Compound & Symmetry & Case & Functional & Result \\
\hline
SrBe2N2 & I4/mcm & (101) surface, 8.9 Å film & SG4 & electron affinity 1.95 eV \\
Co$_8$V$_5$ & R$\bar{3}$m & - & BEEF-vdW & density of states within about 0.4 eV of the Fermi level 1.174 states/eV per atom; spin polarisation near the Fermi level -19.27 %; largest spin moment on one atom 1.090 μB \\
RbCaH3 & Pm-3m & Ag substituting for Ca, 1 in 8 & PET-OMat-S (machine-learned potential) & substitution energy 3.48 eV \\
monoclinic ZrO$_2$ & P2$_1$/c & (1 1 0) facet, slab thickness = 10.9 Å & DFT-HSE06 & ionization energy 6.84 eV \\